1. ScTaFe4 (F-43m), Zr substituting for Ta, 1 in 4: AM05 (remark: doubtful: it includes the strain energy of another functional's geometry) ΔE_sub -0.38 eV
2. Y2ScAlN4 (C2/m), Hf substituting for Y, 1 in 8: r²SCAN ΔE_sub -0.68 eV
3. HfZrNi2Ge4 (P4mm), Mn substituting for Ni, 1 in 8: r²SCAN ΔE_sub 0.91 eV
4. NaCl-type magnesium selenide, P_Mg defect, 1 in 16: HSE06 (remark: doubtful: it includes the strain energy of another functional's geometry) ΔE_sub 4.81 eV